Formula  System  Theory  Remark  Defect-induced change in the 2p binding energy of one zinc atom 2.8 Å from the center of the defect (initial-state model, relative to the perfect crystal) [eV]  Defect-induced change in the 2p binding energy of one zinc atom 3.8 Å from the center of the defect (initial-state model, relative to the perfect crystal) [eV]  Initial-state E_B(defective) − E_B(pristine) for Zn 2p, averaged over 2 atoms 4.2 Å from the defect center [eV]  Initial-state E_B(defective) − E_B(pristine) for Zn 2p, averaged over 2 atoms 4.5 Å from the defect center [eV]
B4 ZnO  In–Li complex (In_Zn–Li_Zn), q = 0  DFT (r2SCAN)  such values missed their lab check, which had only other elements  0.04  -0.03  -0.20  -0.20